* rhombohedral Ba4 Ga1 Zn2 (R-3m): r²SCAN η_Q(Zn) 0.00, η_Q(Ga) 0.00
* amorphous As15Te85: r²SCAN DC dielectric constant 26.473
* MoAl5 (P6322), holes: HSE06+SOC thermopower at 900 K for a doping level of 1e+21 cm⁻³ 3 uV/K
* triclinic Ni8 Pt2 Ru1 (P-1): r2SCAN+SOC orbital moment per Ru atom for M ∥ [−0.40 1 0.16] 0.051 μ_B, orbital moment per Pt atom for M ∥ [−0.40 1 0.16] 0.113 μ_B, orbital moment per Ru atom for M ∥ [1 0.48 0.27] 0.047 μ_B, orbital moment per Pt atom for M ∥ [1 0.48 0.27] 0.111 μ_B
* rhombohedral Sb8 Te9 (R-3m): r2SCAN+SOC (remark: The undoped crystal's own electrons and holes change the coefficient by 10 μV/K or more up to 10¹⁹ per cm³ at 300 K, up to 10²⁰ at 600 K and up to 10²⁰ at 900 K, and the second set's often at heavier doping and lower temperature too. Those values, of which some even have their sign reversed, hang on the overlap, and on giving electrons and holes the same relaxation time. r2SCAN can close a real gap. HSE06 gives these bands no gap) intrinsic electrical conductivity in the c direction divided by the relaxation time at 300 K 1.2 ×10¹⁸ per Ω m s, intrinsic electrical conductivity in the c direction divided by the relaxation time at 600 K 1.4 ×10¹⁸ per Ω m s
* BiOI monolayer contacted by Cu (110): r2SCAN+rVV10 with HSE06 band edges (remark: this method failed a lab check: a barrier's change between two contacts, against spectra) E_c − E_F at the interface -0.722 eV
* tetragonal Ir1 Ni1 Ta2 (I4/mmm), Ir-193 Moessbauer spectrometry: r²SCAN Mössbauer quadrupole splitting of iridium -2.25 mm/s, V_zz(Ir) -14.6 ×10²¹ V/m², η_Q(Ir) 0.00
* orthorhombic Co1 Ni5 Pt6 (Cmmm): r2SCAN+SOC MAE density 0.30 MJ/m³, magneto-crystalline anisotropy energy E_MCA 0.050 meV per magnetic atom